According to r²SCAN, the La-Ni-Ag compound La3Ni2Ag4 (space group C2/m, monoclinic) has an average QTAIM atomic volume of La of 22.9 Å^3, an average QTAIM atomic volume of Ni of 19.8 Å^3 and an average QTAIM atomic volume of Ag of 24.2 Å^3. According to r²SCAN, Al3Hf2Ir2NiTi (space group Amm2, orthorhombic) has an elastic constant C11 of 248 GPa, an elastic constant C12 of 132 GPa, an elastic constant C13 of 132 GPa, an elastic constant C22 of 288 GPa, an elastic constant C23 of 123 GPa and an elastic constant C33 of 303 GPa. At the r²SCAN level, the La-Pd-Ag-Sn compound La2Pd4AgSn3 (space group P-4m2, tetragonal) shows an Ag 4d orbital occupancy per atom of 9.8, a band center ε_4d − EF of occupied Ag states of -4.77 eV, a Sn 5s orbital occupancy per atom of 1.4, a band center ε_5s − EF of occupied Sn states of -7.69 eV, a Sn 5p orbital occupancy per atom of 2.8 and a band center ε_5p − EF of occupied Sn states of -2.68 eV. According to r²SCAN, La2Ga3Ge (space group P-6m2) has a DOS at the Fermi level of 0.41 per eV per atom. At the r²SCAN level, the Li-Tl compound Li3Tl2 (space group R-3m, rhombohedral) shows a reflectance (λ = 450 nm) of 61 %, a reflectance (λ = 550 nm) of 57 %, a reflectance (λ = 633 nm) of 57 % and a reflectance (λ = 650 nm) of 57 %. According to r²SCAN, Ti5Ni2Ge (titanium nickel germanide) (space group I4/mcm, tetragonal) has a Ge 4p orbital occupancy per atom of 3.4 and a band center ε_4p − EF of occupied Ge states of -3.08 eV. At the HSE level, SrCaMn2O6 (space group I-42m) shows a maximum magnitude of the atomic-sphere moment μ(Mn) of 2.55 Bohr magnetons. At the r²SCAN level, the Cr-Fe-Rh compound CrFe2Rh (space group Pmm2, orthorhombic) shows a V/N of 12.9 Å^3/atom. According to r2SCAN+U, Ba2La2Mn4O11 (space group Cmmm) has an elastic constant C11 of 238 GPa, an elastic constant C12 of 74.8 GPa, an elastic constant C13 of 111 GPa, an elastic constant C22 of 250 GPa, an elastic constant C23 of 92.0 GPa and an elastic constant C33 of 283 GPa. According to r²SCAN, KPuF6 (space group P-31c) has an energy above the convex hull of 0.0 meV atom⁻¹, a cohesive energy of the solid of 4.55 eV atom⁻¹, a calculated density of 4.15 g/cm³ and an energy of formation including the spin-orbit interaction of -3.430 eV atom⁻¹. According to r²SCAN, the Mg-Ag-Ga compound MgAgGa2 (space group I4/mmm, tetragonal) has a modulus of elasticity in shear of 15.7 GPa, an E of 43.5 GPa, a Poisson's ratio (μ) of 0.39, a calculated density of 6.40 g/cm³, a bulk modulus under hydrostatic loading of 66.2 GPa and a universal elastic anisotropy index of 1.3. At the r²SCAN level, AtK4O6 (space group R-3c, rhombohedral) shows an avg. Bader charge (K) of 0.86 e, an avg. Bader charge (At) of 3.25 e and an avg. Bader charge (O) of -1.11 e.